Calculated properties

When ordered Ta0.5Nb0.5Au4 (space group P4/m, no. 83) is calculated with HSE06, the theoretical band gap is 0.00 eV. We ran HSE06 on FeIr6Cu (space group P4/mmm) (on the lattice of FePt6Cu) and found that its theoretical band gap is 0.00 eV.